{"compound": "ZnEt2 adsorbed on bare C54-TiSi2(001)", "system": "coverage 0.64 per nm², intact", "method": "r2SCAN+rVV10", "remark": "not checked against measurements; the thin slab distorts; the surface is metastable, as it has a lower form", "adsorption energy E_ads (negative = exothermic) [eV]": -2.32}
{"compound": "Ru(0001) (clean surface)", "system": "inhibitor layer of hexanethiol (bound by HexSH → C6H13S* + ½ H2), 1.57 nm² cell", "method": "r2SCAN+rVV10", "remark": "this method missed its lab check on layers' densities and losses", "reaction energy per added molecule from 0 to 0.6 per nm² [eV]": -3.20, "reaction energy per added molecule from 0.6 to 1.3 per nm² [eV]": -3.17, "reaction energy per added molecule from 1.3 to 1.9 per nm² [eV]": -3.23, "reaction energy per added molecule from 1.9 to 2.5 per nm² [eV]": -2.53, "reaction energy per added molecule from 2.5 to 3.2 per nm² [eV]": -2.17, "reaction energy per added molecule from 3.2 to 3.8 per nm² [eV]": -2.58}